| Formula | Case | Method | Remark | Mean absolute ¹¹⁵In NQCC (C_Q) over all In nuclei [MHz] | Magnitude of the ¹¹⁵In quadrupole coupling constant C_Q averaged over the 7 atoms with 5 O nearest neighbors [MHz] | Magnitude of the ¹¹⁵In quadrupole coupling constant C_Q averaged over the 9 atoms with 6 O nearest neighbors [MHz] |
|---|---|---|---|---|---|---|
| amorphous In-Zn oxide (In:Zn = 1:3) | 18 In atoms, defect-free, quenched sample 5 | r2SCAN with semicore states | such values missed their lab check, which had only other elements; a learned potential made the glass | 214 | 221 | 198 |